* Bi1 O6 Os1 Sr1 (space group P-31c): hybrid DFT (HSE06) sizes of the largest moments within atomic spheres (Os) 0.61 μB
* Rb2UB2O7 (space group C2/c): DFT (r2SCAN) field gradient Vzz (Rb) 3.74 ×10²¹ V/m², field gradient's asymmetry (Rb) 0.53, quadrupole coupling size (Rb) 12.1 MHz, highest NQR line (Rb) 6.32 MHz, field gradient Vzz (U) 82.6 ×10²¹ V/m², field gradient's asymmetry (U) 0.03
* Au1 Bi1 Se2 Y4 (space group P2/m): r²SCAN+rVV10 states at the Fermi level 0.49 per eV per atom
* Au1 La1 Pt1 Sn2 (space group P4/nmm): DFT (r2SCAN) resistivity times mean free path along worst axis 25.8 ×10⁻¹⁶ Ω m²
* F8 Na2 Pb1 Zn1 (space group Cmmm): r²SCAN shifted to the HSE06 gap refractive index at long wavelengths 1.47, electronic permittivity 2.17, refractive index at 589 nm 1.49, birefringence at long wavelengths 0.059, birefringence at 589 nm 0.065, Abbe number 46
* Ta3Ru4Ga (space group P4/mmm): DFT (r2SCAN) electrons per atom (filled shells, Ga 4p) 2.3, band centre from the Fermi level (filled shells, Ga 4p) -4.32 eV
* Eu1 Na3 Nb2 O12 Ti2 (space group P1): DFT (r2SCAN) energy above hull 11 meV/atom, cohesive energy 6.03 eV/atom, density 5.00 g/cm³
* FrKTe5 (space group Cm): r²SCAN+rVV10 electron density of states mass 1.4 m_e, effective density of conduction states at 300 K 4.3e+19 per cm³, distance to the next conduction band 0.51 eV, hole mass 0.40 m_e, hole density of states mass 0.45 m_e, effective density of valence states at 300 K 7.6e+18 per cm³
* Au1 Te2 Y1 (space group Cm): r²SCAN+rVV10 formation energy -1.0 eV per atom
* C₁₀H₁₄Cl₂N₈O₃ (space group P-1): r²SCAN+rVV10 electron density of states mass 6.1 m_e, effective density of conduction states at 300 K 3.8e+20 per cm³, distance to the next conduction band 0.22 eV, hole mass 8.7 m_e, hole density of states mass 9.0 m_e, effective density of valence states at 300 K 6.8e+20 per cm³
* Ra3NpO6 (space group C2/m): r²SCAN shifted to the HSE06 gap refractive index at long wavelengths 1.97, electronic permittivity 3.88, refractive index at 589 nm 2.01, birefringence at long wavelengths 0.018, birefringence at 589 nm 0.021, Abbe number 33
* Zn2Mn9O13 (space group P-1): r²SCAN+U electrons per atom (filled shells, Zn 3d) 9.9, band centre from the valence band top (filled shells, Zn 3d) -6.00 eV, electrons per atom (filled shells, Mn 3d) 5.1, band centre from the valence band top (filled shells, Mn 3d) -3.68 eV, electrons per atom (filled shells, O 2p) 5.2, band centre from the valence band top (filled shells, O 2p) -4.40 eV
* ZrTaRu2Si2 (space group Pm): DFT (r2SCAN) bulk modulus 231 GPa
* Pd14 Sc1 Y1 (space group P4/mmm): DFT (r2SCAN) field gradient Vzz (Y) -0.02 ×10²¹ V/m², field gradient Vzz (Sc) -0.48 ×10²¹ V/m², field gradient's asymmetry (Sc) 0.00, quadrupole coupling size (Sc) 2.54 MHz, highest NQR line (Sc) 0.544 MHz
* Bi4 Ga1 La2 (space group P-4m2): r²SCAN+rVV10 electrons per atom (filled shells, La 5d) 2.1, electrons per atom (filled shells, La 4f) 0.2, band centre from the Fermi level (filled shells, La 4f) -1.44 eV, electrons per atom (filled shells, Ga 4s) 1.2, band centre from the Fermi level (filled shells, Ga 4s) -6.96 eV, electrons per atom (filled shells, Ga 4p) 2.0
* PaU2S6 (space group Immm): DFT (r2SCAN) spin polarisation of current 100 %